{"compound": "bare (111)-oriented iridium surface", "system": "surface Ir atom (bonded to 9 Ir, and to 2 C of the adsorbate; 0.1 Å above the adsorbate-free surface's top heavy atom) beside intact adsorbed C2H2, θ = 0.98 nm⁻²", "method": "PBEsol ΔSCF on r2SCAN+rVV10 geometries", "E_B(Ir 4f7/2) (E_F = 0, calibrated to one experimental line) [eV]": 60.63, "Ir 4f7/2 binding energy shift relative to the substrate peak [eV]": -0.17}